Computed values

DFT (r2SCAN) gives hcp Ru(0001) / 7 N atoms nm⁻² / hcp Ru(0001) (listed from the bottom up, close-packed rows parallel) (remark: an idealized interface) a nitrogen net Bader charge per unit area of -7.8 e/nm².